First-principles data

Q: What does HSE06@PBE give for ordered Ge1.5Si1.5N4 (space group P-6) (+1.6% (0001) biaxial strain)?
A: The computed electronic band gap is 4.37 eV.

Q: What does WC give for Au3La (space group Fm-3m)?
A: The mean magnitude of the group velocity on the Fermi surface is 7.164 10⁵ m/s.

Task: estimate the PW91 result for MnNiO2 (space group Fd-3m) (remark: not the ground state; doubtful).
Answer: near-Fermi-level density of states (DOS, window half-width ≈ 0.4 eV) 0.820 states/eV per atom and spin polarization near the Fermi level -16.27 %

Q: What does PBE+D3(BJ) give for ordered W0.25Mo0.75Te2 (space group Pm) (+2% uniaxial strain parallel to [010])?
A: The average volume per atom is 24.6 Å³/atom.

Q: What does DFT-r2SCAN give for Ti3MoSi4 (space group Pmmm)?
A: The near-Fermi-level density of states (DOS, window half-width ≈ 0.2 eV) is 0.551 states/eV per atom.

Q: What does DFT-PBE give for caesium silver bismuth chloride double perovskite (space group Fm-3m) (-1.2% (111) biaxial strain)?
A: The directionally averaged hole effective mass (harmonic mean) is 0.455 mₑ, the strain energy per atom is 1.111 meV atom⁻¹ and the average in-plane stress (tensile positive) is -0.395 GPa.

Q: What does SevenNet-0 (machine-learned potential) give for ordered In0.5Al0.5Sb (space group P3m1) (remark: without LO-TO splitting)?
A: The maximum zone-center phonon frequency (no LO-TO splitting) is 274 cm⁻¹.

Task: estimate the DFT (LDA) result for Ge4SSe2Te (space group Pm) (-2% biaxial strain in the (001) plane) (remark: doubtful: the gap is so narrow that the bands may be inverted).
Answer: directionally averaged hole effective mass (harmonic mean) 0.392 mₑ